First-principles data

crystal & space group & case & method & remark & energy relative to the rutile structure [meV/atom] \\
\hline
tetragonal rutile tin(IV) oxide & - & Pnnm before geometry optimization & DFT-PBEsol & doubtful: it includes the strain energy of another functional's geometry & -0.09 \\
hafnium(IV) oxide (HfO$_2$) & P3$_2$21 & - & DFT-PBE & - & 251.2 \\